Calculated properties

(101)-oriented α-cristobalite SiO2 with a single-silanol surface concentration of 4.9 × 10¹⁴ cm⁻², C atom (in C7H15N2, which has no bond to the surface; bonded to N and 2 C; one of 2 alike) of reacted N,N'-dimethyl-2,4-pentanediimine (enamine) (turned into C7H15N2 (with H from the slab, with no bond to the surface)), at a coverage of 0.61/nm²
functional: HSE06 ΔSCF on r2SCAN+rVV10 geometries
remark: not checked against measurements; other products may be lower
core-level C 1s binding-energy shift (relative to C bonded to N and 2 C in gaseous Hnacnac, 1.34, 1.38 and 1.50 Å from its heavy neighbours): 1.33 eV

clean Mo(110), C atom (bonded to 2 H, C and Al, and to Mo of the surface; one of 3 alike) of intact adsorbed AlEt3, at a coverage of 0.89/nm²
functional: r2SCAN ΔSCF on r2SCAN+rVV10 geometries
remark: not checked against measurements; at best metastable, as a reacted form is lower
core-level C 1s binding-energy shift (relative to C bonded to 2 H, C and Al in gaseous AlEt3, after adding the adsorbate-free surface's work function): -1.15 eV
initial-state part of the C 1s shift (relative to C bonded to 2 H, C and Al in gaseous AlEt3, after adding the adsorbate-free surface's work function): 1.64 eV
final-state (screening) part of the C 1s shift (relative to C bonded to 2 H, C and Al in gaseous AlEt3, after adding the adsorbate-free surface's work function): -2.79 eV

(2×2)-O_hcp/Ru(0001) at θ_O = 0.25, C atom (bonded to 3 H and Si; one of 3 alike) of intact adsorbed trimethyl(pyrrolidino)silane, at a coverage of 0.99/nm²
functional: r2SCAN ΔSCF on r2SCAN+rVV10 geometries
remark: not checked against measurements; the hole is probably overscreened in this small cell; a charge-transfer final state, so the main line may lie higher
core-level C 1s binding-energy shift (relative to C bonded to 3 H and Si in gaseous SiMe3(NC4H8), after adding the adsorbate-free surface's work function): 0.39 eV
final-state (screening) part of the C 1s shift (relative to C bonded to 3 H and Si in gaseous SiMe3(NC4H8), after adding the adsorbate-free surface's work function): -0.99 eV